compound; space group; case; theory; D(E) averaged from about 0.4 eV below to about 0.4 eV above EF [states/eV per atom]
hcp Cu; P63/mmc; neutral H interstitial, 36-atom cell; RPBE+D3; 0.310
monoclinic HfTiSi₄; C2/m; -; PBE; 0.282
orthorhombic VPt₂Si₃; Pmc2₁; -; LDA; 0.322
rhombohedral Sn₂GeSi; R3m; In replacing Ge, 25% In-doped; LDA; 0.197
delafossite PdCoO₂; R3̄m; -; LDA; 0.427
hexagonal Cu₃Zn; P6̄m2; -; PBE; 0.296
ZrTiC2; R-3m; W substituting for Ti, 14.3% W; r²SCAN; 0.184
trigonal Y₂CH₂; P3̄m1; Si replacing C, site fraction 1/6; PBE; 0.247